Computed values

| Compound | System | Functional | Mean Si–Mo bond distance between adsorbate and surface [Å] | Mean N–Mo bond distance between adsorbate and surface [Å] | Mean Q_Bader of a molecule's largest adsorbed fragment [e] | Difference in cell dipole moment, inhibited minus uninhibited surface (positive if its positive end points outward) [e Å] |
|---|---|---|---|---|---|---|
| clean Mo(110) surface | inhibitor layer of tris(dimethylamino)(methyl)silane (bound by SiMe(NMe2)3 → SiC5H15N2* + C2H6N*), 1.54 nm² slab cell, inhibitor loading 0.7 molecules/nm² | r²SCAN+rVV10 | 2.54 | 2.31 | -0.39 | 1.11 |